DFT results

When Bi8Se3 [R-3m, #166] is calculated with r2SCAN+D4 (remark: only rough, in a semimetal), the intermediate-to-maximum principal plasma frequency ratio is 1.
When a Pt7Cu5(100) slab [C2/m, #12] is calculated with r2SCAN+rVV10, the γ_surf is 2.02 J/m^2.
We ran r2SCAN on Zr3Cu2Tl2 [Cmmm, #65] and found that its modulus of rigidity is 47 GPa and its elastic modulus is 124 GPa.
When La4Cu [C2/m, #12] is calculated with r2SCAN, the largest local moment is 0.14 Bohr magnetons, the saturation magnetisation μ_0M_s is 0.00 T, the absolute spin polarisation at the Fermi level is 0.00 % and the energy gain of the FM state over the most stable alternative spin configuration is -12 meV per magnetic atom.
We ran Boltzmann equation in the hybrid HSE06 on Ca2In2O5 [Pnma, #62] and found that its coherence (tunnelling) conductivity normalised to total κL at 300 K (HSE06 + BTE) is 13.02 %, its κL anisotropy (max/min) at 300 K from the HSE06 phonon BTE is 1.16, its min. principal κL (300 K, BTE, HSE06) is 3.76 W m-1 K-1, its average phonon broadening relative to mode frequency at 300 K from the BTE with the HSE06 hybrid functional is 2.28 % and its average lattice thermal conductivity at 300 K (HSE06) is 4.01 W m-1 K-1.
We ran r2SCAN+rVV10 on ordered InSe0.75S0.25 [P6_3mc, #186] and found that its computed band gap Eg is 0.90 eV.
When the (113) surface of HfCuSiAs [P4/nmm] is calculated with PBEsol, the WF is 4.50 eV.
We ran HSE06 on Na4Sr2TiAs4 [Cmc21] and found that its V/N is 27.4 A^3/atom.